{"compound": "2H-WSe2", "system": "(Re(W) + H(i)) complex, 2H polytype, at the measured lattice, charge 0, atom: Re with 6 Se at 2.44 to 2.58 Å and 2 W at 2.97 to 2.99 Å, part of the defect", "method": "r²SCAN ΔSCF", "remark": "such values missed their lab check, which had only other elements; the frozen core may make Re's shifts too large", "Re 4f core-level binding energy shift relative to substitutional Re on the W site in charge state +1 [eV]": -1.25, "initial-state contribution to the Re 4f core-level shift relative to substitutional Re on the W site in charge state +1 [eV]": -1.32, "final-state relaxation contribution to the Re 4f BE shift (reference: Re on the W sublattice at charge +1) [eV]": 0.07}